Calculated properties

At the HSE06 level, Hf3Pt2PdZnIn2(010) surface (space group #38) (film 6.4 angstroms in thickness) shows a computed energy band gap of 0.00 eV.
According to r2SCAN+rVV10, a Co substitutional on Ag (Co_Ag) in Ag2Cr2O7 (space group #12) (1 out of 6) has a cell spin magnetic moment of 4 μB and a largest local spin magnetic moment μ_spin of 2.553 μB.
According to MS1, a neutral Zr vacancy (Vac_Zr) (next to 5 Ni, 7 V and 4 Zr) in ZrVNi (space group #38) (36-atom simulation cell, with respect to the elemental phases) (remark: doubtful: it includes the strain energy of another functional's geometry) has a formation energy E_f of 3.27 eV.
According to SOGGA, a neutral interstitial H atom (H_i) in TaPtTe5 (space group #63) (42-atom simulation cell, with respect to the elemental phases) (remark: doubtful: it includes the strain energy of another functional's geometry) has a formation energy E_f of 0.70 eV.
According to r2SCAN+rVV10, Ta3WMo2(110) surface (space group #123) (film 9.0 angstroms in thickness) has a specific surface energy of 3.27 J/m2.
At the DD-RSH-CAM level, KRbCa2As2 (space group P4mm) shows a strong optical absorption onset E_onset at 10 μm⁻¹ of 2.950 eV, a spectral reflectance at 589 nm of 19.56 %, a refractive index n (λ = 589 nm) of 2.586, an extinction coefficient at 589 nm of 0.000, a refractive index n (λ = 193 nm) of 1.138 and an extinction coefficient at 193 nm of 1.634.
According to PET-OMat-S (machine-learned potential), Ca2Rh2Sb (space group #15) (remark: without LO-TO splitting) has a maximum zone-center phonon frequency (no LO-TO splitting) of 211 cm-1.
According to r2SCAN+D3(BJ), a neutral Hf-on-Mo antisite (site 2 of 2) in HfMo2N3 (space group P6322) (36-atom cell, from the pure elements) has a formation energy E_f of -2.00 eV.
According to r2SCAN, a neutral Zr-on-Ti antisite defect (Zr_Ti) in a sheet of ZrTi3Se8 (36-atom simulation cell, with respect to the elemental phases) has a formation energy E_f of -0.77 eV.
According to AM05, the (101) surface of Sc2Cu2In (space group P4/mbm) (12.3 Å film) (remark: doubtful: it includes the strain energy of another functional's geometry) has a specific surface energy of 1.70 J/m2.
At the HSE06 level, CsAlH2(100) surface (space group #63) (film 11.9 angstroms in thickness) shows an EA of 1.61 eV.
At the r2SCAN level, AmO2 (space group #225) shows a largest local spin magnetic moment μ_spin of 4.874 μB.
At the MACE-MPA-0 (machine-learned potential) level, Ba2CuAuAs2 (space group #12) shows a formation energy of -0.84 eV per atom.
At the r2SCAN level, a neutral Ta-on-Al antisite in TaPd6Al (space group P4/mmm) (32-atom cell) shows a mean radial shift ⟨Δr⟩ of the defect's first neighbours (negative if inward) of -0.013 Å and a maximum atomic displacement in the host lattice of 0.018 Å.
According to HSE03, La3ScZn4(110) surface (space group #123) (film 12.3 angstroms in thickness) has a computed energy band gap of 0.00 eV.
At the HSE06+D3(BJ) level, a sheet of PVS4 (space group #12) (1 ML) (remark: doubtful) shows an IP of 6.28 eV.
At the r2SCAN level, a neutral C interstitial in Si5C3 (space group P3m1) (32-atom cell, Si-rich) shows a formation energy E_f of 2.01 eV.
At the HSE06 level, a neutral O vacancy (V_O) (site 2 of 6) in angelellite (Fe4As2O11) (34-site supercell) (remark: not the ground state; doubtful: the result may have an error that comes from the set-up or the analysis) shows a mean radial shift ⟨Δr⟩ of the defect's first neighbours (negative if inward) of -0.218 Å.
According to PBEsol, the (110) surface of V5Se4 (space group I4/m) (13.0 Å film) has a vacuum work function of 3.75 eV.
According to PBEsol, a neutral Ga vacancy (site 3 of 5) in InGa5As3Sb3 (space group Pmm2) (24-atom cell, from the pure elements) has a formation energy E_f of 1.77 eV.
According to PET-OMAD-S (machine-learned potential), Cs2SnBr4I2 (space group #139) has a volume per atom of 37.8 Å^3/atom.
At the r2SCAN-L level, CaAu5Ga2 (space group #71) shows a density of states N(E) averaged over approximately E_F ± 0.4 eV of 0.372 states/eV per atom.
According to HSE06, the (100) surface of BaCaTe4 (space group P4/nbm) (3.4 Å film) has an IP of 5.00 eV.
According to PET-MAD-S 1.6 (machine-learned potential), Ir3InAl2 (space group #123) has a B_0 of 195 GPa.